Calculated properties

| compound | symmetry | case | method | result |
|---|---|---|---|---|
| LaAgSb | P-6m2, no. 187 | - | HSE06 | lowest optical phonon at the zone centre (negative if imaginary) 38.02 cm⁻¹ |
| HfGeO4 | I41/a | +2.4% biaxial strain in the (001) plane | r2SCAN | lowest optical phonon at the zone centre (negative if imaginary) 138.6 cm⁻¹; mean electronic relative permittivity 4.405; long-wavelength refractive index (mean over directions) 2.099; birefringence (extraordinary less ordinary index) -0.073 |
| CsYHgF6 | P312, no. 149 | uniaxial [0001] strain of +1% | PET-MAD-S 1.6 (machine-learned potential) | energy relative to the unstrained cell 0.113 meV/atom; uniaxial stress, positive in tension 0.160 GPa |
| InAl2P2Sb | P3m1, no. 156 | - | PET-MAD-S 1.6 (machine-learned potential) | shear modulus (Hill average) 30.47 GPa; Young's modulus (Hill average) 78.87 GPa; elastic constant C11 103.0 GPa; elastic constant C12 42.62 GPa; elastic constant C13 37.86 GPa; elastic constant C33 134.7 GPa |